intermetallic SrCaSn [No. 194] was studied in DFT (r2SCAN), where its field gradient Vzz (Sr) equals -0.41 ×10²¹ V/m², its field gradient's asymmetry (Sr) equals 0.00, its quadrupole coupling size (Sr) equals 3.01 MHz, its highest NQR line (Sr) equals 0.501 MHz, its field gradient Vzz (Ca) equals 2.55 ×10²¹ V/m² and its field gradient's asymmetry (Ca) equals 0.00.
MgCuAu14 [P4/mmm] was studied in DFT (r2SCAN), where its absorption of a small sphere in water (400 to 700 nm) equals 31 μm²/μm³ and its absorption of a small sphere in water (700 to 1350 nm) equals 1.1 μm²/μm³.
CuMgMn3O8 [C2/m] was studied in r2SCAN+U shifted to the HSE06 gap, where its refractive index at long wavelengths equals 2.18, its electronic permittivity equals 4.74, its refractive index at 589 nm equals 2.26, its birefringence at long wavelengths equals 0.199, its birefringence at 589 nm equals 0.216 and its Abbe number equals 19.
the cesium silver bismuth fluoride Cs2AgBiF6 [No. 225] was studied in r2SCAN + SOC, where its valence spin splitting equals 0.00 meV, its valence spin splitting coefficient α equals 0.00 eV Å, its conduction spin splitting equals 0.00 meV and its conduction spin splitting coefficient α equals 0.00 eV Å.
Within r2SCAN+rVV10, the cesium potassium plutonium bromide Cs2KPuBr6 [No. 225] is found to have a net moment of 0.50 μB/atom.
Within DFT (r2SCAN), the lanthanum rhodium germanide La2Rh5Ge4 [No. 69] is found to have a plasma frequency of 3.47 eV, a rms Fermi velocity of 4.35 ×10⁵ m/s, a resistivity times mean free path of 19.9 ×10⁻¹⁶ Ω m², a lowest plasma frequency of 2.41 eV, a highest plasma frequency of 4.88 eV and a resistivity times mean free path along best axis of 11.4 ×10⁻¹⁶ Ω m².
Within DFT (r2SCAN), intermetallic Mg12AuIn3 [No. 123] is found to have an interband ε2 (3 eV) of 6.4 and an interband ε2 (5 eV) of 1.4.
Sc2MgIn5 [Pbam] was studied in DFT (r2SCAN) (remark: metallic, and in good metals electrons carry most of the heat), where its bulk over shear modulus equals 1.62, its longitudinal sound speed equals 4.32 km/s, its transverse sound speed equals 2.51 km/s, its mean sound speed equals 2.79 km/s, its Debye temperature equals 296 K and its minimum lattice thermal conductivity equals 0.66 W/(m K).